Computed values

When a C atom (bonded to N and 2 C; C-N 1.36 Å, C-C 1.40 to 1.41 Å) of intact adsorbed benzotriazole on bare α-Al2O3(0001) (coverage 0.73 per nm²) is calculated with PBEsol ΔSCF on r2SCAN+rVV10 geometries (remark: not checked against measurements), the core-level C 1s binding-energy shift (relative to C bonded to N and 2 C in gaseous benzotriazole, 1.38, 1.40 and 1.41 Å from its heavy neighbours) is -0.30 eV.
When O replacing C next to As replacing Si in 4H-SiC (4H polytype, charge +1, on the C site with 4 Si at 1.88 to 1.90 Å and the Si site with 4 C at 1.88 to 1.89 Å, atom: C with 3 Si at 1.85 to 1.90 Å and 1 As at 1.97 Å, 2.0 Å from the defect) is calculated with PBEsol ΔSCF on r2SCAN geometries (remark: such values missed their lab check), the C 1s core-level shift relative to the same site in the perfect crystal is 0.58 eV and the C 1s binding energy minus its site-averaged value in the defect-free lattice is 0.56 eV.
We ran HSE06 ΔSCF on r2SCAN+rVV10 geometries on a C atom (in a molecule with no bond to the surface; bonded to 3 F and C) of intact adsorbed CF3COOH on amorphous SiO2 surface at a coverage of 4.1 Si-CH3 groups per nm² (surface concentration Γ = 0.69 nm⁻²) (remark: not checked against measurements; one small patch, and a learned potential made the glass) and found that its ΔBE(C 1s) vs. C bonded to 3 F and C in CF3COOH(g) is -1.32 eV.
When a C atom (bonded to 2 H, C and S) of intact adsorbed BuSH on hydroxylated m-HfO2(-111) slab with 2.3 singly coordinated and 2.3 bridge-bonded OH groups per nm² of surface (surface concentration Γ = 0.76 nm⁻²) is calculated with HSE06 ΔSCF on r2SCAN+rVV10 geometries (remark: not checked against measurements), the core-level C 1s binding-energy shift (relative to C bonded to 2 H, C and S in gaseous BuSH) is -0.74 eV.